DFT results

1. Pd5Cu7 [C2/m]: r2SCAN heat of formation -0.09 eV atom⁻¹
2. CaIrGe [P4/nmm, No. 129]: r2SCAN heat of formation -0.73 eV atom⁻¹
3. Ag₃Br₂Cl [P3m1, No. 156]: r2SCAN+rVV10 heat of formation -0.43 eV atom⁻¹
4. PaBr3Cl [Cmcm]: r2SCAN+rVV10 heat of formation -1.77 eV atom⁻¹
5. C₉H₆Br₃F₆N₃O₄S₂ [P1̄, No. 2]: r2SCAN+rVV10 heat of formation -0.53 eV atom⁻¹
6. LaPdGe [P6̄m2, No. 187]: r2SCAN heat of formation -0.99 eV atom⁻¹
7. La₂Ni₄Ga₃Al [P4̄m2, No. 115]: r2SCAN heat of formation -0.56 eV atom⁻¹
8. BaSr4Tl5 [P4/mmm]: r2SCAN heat of formation -0.53 eV atom⁻¹
9. AuSb₂As [Cm, No. 8]: r2SCAN heat of formation 0.00 eV atom⁻¹
10. Cs₂PtSe₂ [Immm, No. 71]: r2SCAN+rVV10 heat of formation -1.09 eV atom⁻¹
11. Cu₇Zn [Fm3̄m, No. 225]: r2SCAN heat of formation -0.04 eV atom⁻¹
12. kagome FeSn [P6/mmm]: r2SCAN heat of formation 0.07 eV atom⁻¹
13. Sr5InSe6 [C2/m]: r2SCAN+rVV10 heat of formation -2.02 eV atom⁻¹
14. RbInSn2Cl6 [C2/c]: r2SCAN+rVV10 heat of formation -1.37 eV atom⁻¹
15. PrScSi [I4/mmm, No. 139]: r2SCAN heat of formation -0.70 eV atom⁻¹
16. Fe₂Pd₈Zn [C2/m, No. 12]: r2SCAN heat of formation -0.22 eV atom⁻¹
17. GeMoO₂ [P2/c, No. 13]: r2SCAN+U heat of formation -1.35 eV atom⁻¹
18. LaPtAl₃ [I4mm, No. 107]: r2SCAN heat of formation -0.92 eV atom⁻¹
19. Na₄Y₃MoO₈ [R3̄m, No. 166]: r2SCAN+U heat of formation -2.81 eV atom⁻¹
20. Sc4Np4O11 [Pm]: r2SCAN heat of formation -3.50 eV atom⁻¹
21. SrNi9Zn4 [I4/mcm]: r2SCAN heat of formation -0.17 eV atom⁻¹
22. C₁₄H₇ClN₄O₅ [P1̄, No. 2]: r2SCAN+rVV10 heat of formation -0.07 eV atom⁻¹
23. Cu₂HgF₈ [P4/mcc, No. 124]: r2SCAN heat of formation -1.57 eV atom⁻¹
24. Dy(SO₄)F [Pnma, No. 62]: r2SCAN heat of formation -2.77 eV atom⁻¹
25. Rb₂RaBr₄ [I4̄2d, No. 122]: r2SCAN+rVV10 heat of formation -2.22 eV atom⁻¹
26. Y₃Ni₄Sn₂Si₂ [Immm, No. 71]: r2SCAN heat of formation -0.69 eV atom⁻¹
27. BaPd₂InGa [P4/nmm, No. 129]: r2SCAN heat of formation -0.71 eV atom⁻¹
28. Cs₃KTh₂S₆ [C2/m, No. 12]: r2SCAN+rVV10 heat of formation -1.94 eV atom⁻¹
29. NiPtCuGa [Pmmm, No. 47]: r2SCAN heat of formation -0.39 eV atom⁻¹
30. TiFe4Sn [F-43m]: r2SCAN heat of formation -0.12 eV atom⁻¹
31. plutonium monoantimonide [P4/mmm, No. 123]: r2SCAN+rVV10 heat of formation -0.87 eV atom⁻¹ [measured: PuSb (Fm-3m): formation enthalpy -150 kJ/mol (298 K)]
32. K3U2HfS6 [C2/m]: r2SCAN heat of formation -1.75 eV atom⁻¹